Calculated properties

| Formula | Space group | Case | Functional | Remark | Oxygen 1s core-electron binding energy minus its value at the same site in the defect-free lattice [eV] | O 1s core-level shift with respect to the site-averaged pristine bulk value [eV] |
|---|---|---|---|---|---|---|
| InGaZnO<sub>4</sub> (indium gallium zinc oxide) | P2/m | N-vacancy pair (N<sub>O</sub>–V<sub>O</sub>), Ga and Zn ordered in rows, charge +1, on the O site with 2 Ga at 1.88 to 2.15 Å and 2 Zn at 1.97 Å, atom: O with 2 Ga at 1.91 to 1.98 Å and 2 Zn at 2.06 to 2.12 Å, 2.5 Å from the defect | HSE06 ΔSCF on r2SCAN geometries | such values missed their lab check | 0.75 | 1.02 |